We ran r²SCAN on β-MgPd3 in Pm-3m, No. 221 and found that its Pd 4d electron count per atom (filled states) is 9.5 and its occupied Pd 4d band centre relative to EF is -2.58 eV.

When MgAl5 in Amm2, No. 38 is calculated with r²SCAN, the Al 3p electron count per atom (filled states) is 2.2 and the occupied Al 3p band centre relative to EF is -4.19 eV.

When Ti2Sn3 in Cmce, No. 64 is calculated with r²SCAN, the Ti 3d electron count per atom (filled states) is 3.0, the occupied Ti 3d band centre relative to EF is -1.39 eV, the Sn 5s electron count per atom (filled states) is 1.5, the occupied Sn 5s band centre relative to EF is -7.39 eV, the Sn 5p electron count per atom (filled states) is 2.7 and the occupied Sn 5p band centre relative to EF is -3.09 eV.

We ran r2SCAN+rVV10 on Na3LaNp2Se6 in C2/m and found that its La 5d electron count per atom (filled states) is 1.8, its La 4f electron count per atom (filled states) is 0.2, its occupied La 4f band centre relative to the VBM is -2.18 eV, its Np 6d electron count per atom (filled states) is 1.9, its Np 5f electron count per atom (filled states) is 4.2 and its occupied Np 5f band centre relative to the VBM is -0.73 eV.

When kesterite-type Ag2ZnGeSe4 is calculated with r²SCAN, the Ag 4d electron count per atom (filled states) is 9.9, the occupied Ag 4d band centre relative to the VBM is -3.26 eV, the Zn 3d electron count per atom (filled states) is 10, the occupied Zn 3d band centre relative to the VBM is -6.86 eV, the Ge 4s electron count per atom (filled states) is 1.3 and the occupied Ge 4s band centre relative to the VBM is -9.93 eV.

When RbMnScSe3 in Cmcm, No. 63 is calculated with r2SCAN+rVV10, the Rb 4p electron count per atom (filled states) is 6.0, the occupied Rb 4p band centre relative to the VBM is -10.67 eV, the Mn 3d electron count per atom (filled states) is 5.4, the occupied Mn 3d band centre relative to the VBM is -2.44 eV, the Sc 3d electron count per atom (filled states) is 1.6 and the Se 4p electron count per atom (filled states) is 4.9.

When CuAu8In2 in C2/m, No. 12 is calculated with r²SCAN, the Cu 3d electron count per atom (filled states) is 9.8, the occupied Cu 3d band centre relative to EF is -2.61 eV, the Au 5d electron count per atom (filled states) is 9.7, the occupied Au 5d band centre relative to EF is -4.67 eV, the In 5s electron count per atom (filled states) is 1.3 and the occupied In 5s band centre relative to EF is -6.34 eV.

When LaNiRh4Sn2 in R-3m is calculated with r²SCAN, the Rh 4d electron count per atom (filled states) is 8.5, the occupied Rh 4d band centre relative to EF is -2.45 eV, the Sn 5s electron count per atom (filled states) is 1.3, the occupied Sn 5s band centre relative to EF is -8.38 eV, the Sn 5p electron count per atom (filled states) is 2.6 and the occupied Sn 5p band centre relative to EF is -3.78 eV.

When Cu2NiAsO6 in C2/c, No. 15 is calculated with r2SCAN+U, the Cu 3d electron count per atom (filled states) is 9.2, the occupied Cu 3d band centre relative to the VBM is -3.26 eV, the Ni 3d electron count per atom (filled states) is 8.1, the occupied Ni 3d band centre relative to the VBM is -3.34 eV, the As 4s electron count per atom (filled states) is 0.7 and the occupied As 4s band centre relative to the VBM is -9.44 eV.

We ran r²SCAN on BaZr(IO3)6 in P-1, No. 2 and found that its Ba 5p electron count per atom (filled states) is 6.0, its occupied Ba 5p band centre relative to the VBM is -9.85 eV, its Zr 4d electron count per atom (filled states) is 1.7, its occupied Zr 4d band centre relative to the VBM is -3.56 eV, its I 5p electron count per atom (filled states) is 2.2 and its occupied I 5p band centre relative to the VBM is -4.85 eV.

We ran r2SCAN+U on NbV5(PO4)6 in P1, No. 1 and found that its O 2p electron count per atom (filled states) is 5.0 and its occupied O 2p band centre relative to the VBM is -5.26 eV.

When FePt2Au in R-3m, No. 166 is calculated with r²SCAN, the Fe 3d electron count per atom (filled states) is 6.5, the occupied Fe 3d band centre relative to EF is -3.54 eV, the Pt 5d electron count per atom (filled states) is 9.0, the occupied Pt 5d band centre relative to EF is -3.52 eV, the Au 5d electron count per atom (filled states) is 9.7 and the occupied Au 5d band centre relative to EF is -4.49 eV.

When C3H10BF4N in P2_1/m, No. 11 is calculated with r2SCAN+rVV10, the C 2p electron count per atom (filled states) is 3.2, the occupied C 2p band centre relative to the VBM is -2.24 eV, the H 1s electron count per atom (filled states) is 0.7, the occupied H 1s band centre relative to the VBM is -3.72 eV, the B 2p electron count per atom (filled states) is 0.8 and the occupied B 2p band centre relative to the VBM is -4.00 eV.

When Co5Si in P4/mmm is calculated with r²SCAN, the Co 3d electron count per atom (filled states) is 7.8, the occupied Co 3d band centre relative to EF is -2.84 eV, the Si 3p electron count per atom (filled states) is 3.0 and the occupied Si 3p band centre relative to EF is -5.75 eV.

When Sr3ScIn12 in P4/mmm, No. 123 is calculated with r²SCAN, the Sc 3d electron count per atom (filled states) is 1.9, the occupied Sc 3d band centre relative to EF is -1.59 eV, the In 5s electron count per atom (filled states) is 1.3, the occupied In 5s band centre relative to EF is -5.04 eV, the In 5p electron count per atom (filled states) is 2.1 and the occupied In 5p band centre relative to EF is -2.58 eV.

We ran r2SCAN+rVV10 on AuSCl5 in P2_1/c, No. 14 and found that its Au 5d electron count per atom (filled states) is 9.1, its occupied Au 5d band centre relative to the VBM is -3.65 eV, its S 3p electron count per atom (filled states) is 3.5, its Cl 3p electron count per atom (filled states) is 5.2 and its occupied Cl 3p band centre relative to the VBM is -1.88 eV.